V2In (I4/mmm), -3% biaxial strain in the (001) plane / N12 / DOS near E_F (about ±0.2 eV) 0.675 states/eV per atom / average band velocity magnitude at E_F 3.652 10⁵ m/s / E_strain 24.53 meV atom⁻¹ / ⟨σ_∥⟩ (tension positive) -8.512 GPa
ordered In0.5Al0.5P (P-4m2, no. 115), +3% biaxial strain in the (100) plane, other dimensions held / DFT-PBEsol / frequency of the lowest Γ-point optical mode (negative values denote imaginary frequencies) 63.16 1/cm
Zr3Hf2AlC2 (P3m1), on the lattice of Zr3Ta2AlC2 / DFT (LDA) / DOS near E_F (about ±0.2 eV) 0.422 states/eV per atom
Sr2Al7GaS14 (P1, no. 1) / SevenNet-l3i5 (machine-learned potential) / formation enthalpy -1.23 eV/atom
TlGa4AlSb6 (P3m1, no. 156) / HISS+SOC / volume per atom 29.6 A^3/atom
W3N (P6322, no. 182), on the lattice of Ti3N / r2SCAN+SOC / calculated energy band gap 0.00 eV
MgZn3Se2Te2 (Pm) / BEEF-vdW / volume per atom 28.0 A^3/atom
BP (P-6m2) / DFT (LDA) / DOS near E_F (about ±0.2 eV) 0.306 states/eV per atom / average band velocity magnitude at E_F 14.23 10⁵ m/s / energy difference ΔE with respect to the zincblende phase 1275 meV atom⁻¹